DFT results

We ran RPBE on r²SCAN geometries on Mn migration by the vacancy mechanism in W (space group Pm-3n) (on W's site, paired with a vacancy of W) and found that its magnetic moment of Mn at the transition state is 1.55 μB.
We ran r²SCAN (VASP) on Mn_In at the (111) intrinsic stacking fault in InP (space group F-43m) (charge -1) and found that its μ(Mn) at the nearest site to the fault plane is 4.24 μB and its local magnetic moment on Mn in the bulk-like region away from the fault is 4.23 μB.
We ran r2SCAN on the Mn_Ru-N_i pair in Ru (space group P6_3/mmc) (96-site supercell, 1.78 Å apart, sharing no host neighbours, N beside 3 Ru) (remark: the functionals find different magnetic states) and found that its atomic magnetic moment of manganese is 2.56 μB and its atomic magnetic moment of nitrogen is 0.07 μB.
When the Mn_Ir–Mn_Ir defect pair in Ir (space group Fm-3m) (108-site supercell, 4.72 Å apart, on lattice sites 4.72 Å apart, sharing 2 host neighbours, antiparallel moments) is calculated with r2SCAN, the atomic magnetic moment of manganese is 3.54 μB.